According to r2SCAN+SOC, Nb6 Si5 (space group C2/c, #15) has a DOS near EF (about ±0.4 eV) of 0.496 states/eV per atom.
According to r2SCAN meta-GGA, manganese replacing magnesium in Au1 Mg1 Y4 Zn2 (space group R-3m, #166) (substituted fraction x = 1/4) has a DOS near EF (about ±0.4 eV) of 0.700 states/eV per atom, a spin polarization near the Fermi level of -3.69 %, a cell spin magnetic moment of 3.986 Bohr magnetons and a largest atomic spin magnetic moment of 4.481 Bohr magnetons.